r2SCAN+U predicts that MgWF6 (R-3, #148) has a NN Mg–F separation of 1.98 Å and a NN W–F separation of 1.98 Å. r2SCAN+U predicts that Sr2FeAsO6 (Fm-3m, #225) has an average frequency weighted by the Sr partial VDOS of 141 1/cm, an average frequency weighted by the Fe partial VDOS of 247 1/cm, an average frequency weighted by the As partial VDOS of 306 1/cm and an average frequency weighted by the O partial VDOS of 407 1/cm. r2SCAN + spin-orbit coupling predicts that ScSe2 (C2/m, #12) (remark: The undoped crystal's own electrons and holes change the coefficient by 10 μV/K or more up to 10¹⁹ per cm³ at 600 K and up to 10¹⁹ at 900 K, and the second set's often at heavier doping and lower temperature too. Those values hang on the gap, and on giving electrons and holes the same relaxation time. r2SCAN usually makes a gap too narrow. HSE06 gives these bands a gap of 0.87 eV) has an intrinsic carrier conc. (T = 300 K) of 9.7e+15 cm⁻³, an intrinsic carrier conc. (T = 600 K) of 1.3e+18 cm⁻³ and an intrinsic carrier conc. (T = 900 K) of 9.2e+18 cm⁻³. r2SCAN + spin-orbit coupling gives electrons in 6R-CaSi2 (R-3m) (remark: The undoped crystal's own electrons and holes change the coefficient by 10 μV/K or more up to 10²¹ per cm³ at 300 K, up to 10²¹ at 600 K and up to 10²¹ at 900 K, and the second set's often at heavier doping and lower temperature too. Those values hang on the overlap, and on giving electrons and holes the same relaxation time. r2SCAN can close a real gap. HSE06 gives these bands no gap) a thermopower S with 1e+18 carriers/cm³ at 300 K of -11 μV/K, a thermopower S with 1e+19 carriers/cm³ at 300 K of -11 μV/K, a thermopower S with 1e+20 carriers/cm³ at 300 K of -10 μV/K and a thermopower S with 1e+21 carriers/cm³ at 300 K of -7 μV/K.